crystal, symmetry, case, functional, result
Al₄Co₅Nb, "P4/mmm, tetragonal", "Ni at the Co position (NiCo) (site 2 of 3), 1 in 20", r²SCAN, mean density of states in a window of roughly ±0.4 eV centred on EF 0.407 states/eV per atom
BiFeO₄, "Cmmm, orthorhombic", -, r²SCAN, mean density of states in a window of roughly ±0.4 eV centred on EF 0.123 states/eV per atom; degree of spin polarisation around EF 64.48 %; largest local magnetic moment (spin contribution) 4.053 μ_B